Calculated properties

r²SCAN gives MoTi3Si3Ge [Pmm2, no. 25] (+1.6% (100) biaxial strain) a volume of 15.0 Å³/atom.
GGA-PBEsol predicts that strontium hafnium tin oxide (Sr3HfSnO7) [I4mm, no. 107] (+0.75% (001) biaxial strain) has a lattice constant a of 4.114 Å, a lattice constant c of 20.55 Å, a density of 6.416 g/cm³, a mean distance to the nearest neighbour of 2.168 Å, a shortest distance from Sr to its first shell of neighbours of 2.373 Å and a longest distance from Sr to its first shell of neighbours of 2.909 Å.